Within r2SCAN, an ordered alloy with Si on 1 of 8 N sites in aluminium nitride (space group P6₃mc, #186) (wurtzite structure, neutral Al8N7Si cell of symmetry P3m1, in shear on (10-10) along [-12-10], other stresses relaxed) is found to have a distance between the Al-N neighbours that the load stretches most (at 0% shear strain) of 1.953 Å, a distance between the Al-N neighbours that the load stretches most (at 1.4% shear strain) of 1.960 Å, a distance between the Al-N neighbours that the load stretches most (at 3.5% shear strain) of 1.970 Å, a distance between the Al-N neighbours that the load stretches most (at 7% shear strain) of 1.986 Å, a distance between the Al-N neighbours that the load stretches most (at 10.5% shear strain) of 2.001 Å and a distance between the Al-N neighbours that the load stretches most (at 14% shear strain) of 2.016 Å.